First-principles data

CsCl-type cobalt monosilicide
functional: DFT-HSE06
density of states N(E) averaged over approximately E_F ± 0.2 eV: 0.100 states/eV per atom
spin polarisation of the electronic states near the Fermi level: 48.16 %
maximum local spin moment: 1.078 Bohr magnetons

Ca3Si5 (P-62m, no. 189)
functional: DFT-PBEsol
density of states N(E) averaged over approximately E_F ± 0.2 eV: 0.411 states/eV per atom
Voigt–Reuss–Hill shear modulus: 40.85 GPa
Young's modulus (Voigt–Reuss–Hill average): 96.34 GPa
C11: 100.4 GPa
C12: 8.72 GPa
C13: 33.76 GPa

LaNi2PO (Cmcm)
functional: DFT (LDA)
density of states N(E) averaged over approximately E_F ± 0.2 eV: 0.466 states/eV per atom

rocksalt indium monoselenide (Fm-3m, no. 225)
functional: TPSS
density of states N(E) averaged over approximately E_F ± 0.2 eV: 0.515 states/eV per atom
mean magnitude of the group velocity on the Fermi surface: 8.138 10⁵ m/s

Ga3In2N4Sb (Imm2, no. 44)
functional: HSE12s
density of states N(E) averaged over approximately E_F ± 0.2 eV: 0.090 states/eV per atom

Ni3Al2Bi (P-6m2, no. 187)
functional: DFT-HSE06
density of states N(E) averaged over approximately E_F ± 0.2 eV: 0.258 states/eV per atom
Voigt–Reuss–Hill shear modulus: 52.40 GPa
Young's modulus (Voigt–Reuss–Hill average): 138.5 GPa
C11: 202.4 GPa
C12: 101.2 GPa
C13: 72.61 GPa

MoRu3RhAl3 (Amm2, no. 38)
functional: DFT-HSE06
density of states N(E) averaged over approximately E_F ± 0.2 eV: 0.066 states/eV per atom

MgZrAu2 (P63/mmc, no. 194)
functional: vdW-DF
density of states N(E) averaged over approximately E_F ± 0.2 eV: 0.462 states/eV per atom

Pt4Pd (R-3m)
functional: OFR2
density of states N(E) averaged over approximately E_F ± 0.2 eV: 1.814 states/eV per atom

TaNi2B2 (I4/mmm, no. 139)
functional: DFT (LDA)
density of states N(E) averaged over approximately E_F ± 0.2 eV: 0.566 states/eV per atom

TiIrCoAl (F-43m, no. 216)
functional: DFT-PBEsol
remark: doubtful: the average over energy may be far from the value at the Fermi level itself, and can even change the other way
density of states N(E) averaged over approximately E_F ± 0.2 eV: 0.384 states/eV per atom
spin polarisation of the electronic states near the Fermi level: 72.66 %

GaGeSbSe4 (R3m, no. 160)
functional: DFT (LDA)
density of states N(E) averaged over approximately E_F ± 0.2 eV: 0.200 states/eV per atom

WZnAl2 (I-4m2, no. 119)
functional: mBEEF
density of states N(E) averaged over approximately E_F ± 0.2 eV: 0.124 states/eV per atom

CoNi5 (Cmmm)
functional: DFT-HSE06
density of states N(E) averaged over approximately E_F ± 0.2 eV: 0.353 states/eV per atom
spin polarisation of the electronic states near the Fermi level: -37.26 %
maximum local spin moment: 2.217 Bohr magnetons

ordered In0.25Al0.75 (Cmmm, no. 65)
functional: PBEsol+D3(BJ)
density of states N(E) averaged over approximately E_F ± 0.2 eV: 0.412 states/eV per atom

RhAu2Zn3 (P4/mmm, no. 123)
functional: HISS
density of states N(E) averaged over approximately E_F ± 0.2 eV: 0.192 states/eV per atom

ZrVSn (P4/nmm, no. 129)
functional: DFT-HSE06
density of states N(E) averaged over approximately E_F ± 0.2 eV: 0.361 states/eV per atom

Ta4ON (I-4m2, no. 119), lattice fixed to that of Ta4CN
functional: DFT-r2SCAN
density of states N(E) averaged over approximately E_F ± 0.2 eV: 0.412 states/eV per atom
directionally averaged bare plasma frequency: 4.622 eV
intraband plasma frequency ω_p (E ∥ ab): 4.827 eV
Drude plasma frequency for light polarized along c: 4.181 eV
mean ρ_0 × λ over crystal directions: 12.76 10⁻¹⁶ Ω m²
in-plane ρλ product: 12.40 10⁻¹⁶ Ω m²

TiW (Amm2, no. 38)
functional: LAK
density of states N(E) averaged over approximately E_F ± 0.2 eV: 0.934 states/eV per atom

ZrPdGe (P63mc, no. 186)
functional: optB86b-vdW
density of states N(E) averaged over approximately E_F ± 0.2 eV: 0.299 states/eV per atom

TiRhAl2 (P4mm)
functional: DFT-HSE06
density of states N(E) averaged over approximately E_F ± 0.2 eV: 0.492 states/eV per atom
mean magnitude of the group velocity on the Fermi surface: 3.927 10⁵ m/s

Nb2MoRu (Fm-3m, no. 225)
functional: DFT-r2SCAN
density of states N(E) averaged over approximately E_F ± 0.2 eV: 0.447 states/eV per atom
mean magnitude of the group velocity on the Fermi surface: 4.260 10⁵ m/s

Pd3AuInSn (P3m1)
functional: DFT (LDA)
density of states N(E) averaged over approximately E_F ± 0.2 eV: 0.417 states/eV per atom

V4ZnInN2 (P-6m2, no. 187)
functional: DFT-HSE06
density of states N(E) averaged over approximately E_F ± 0.2 eV: 0.515 states/eV per atom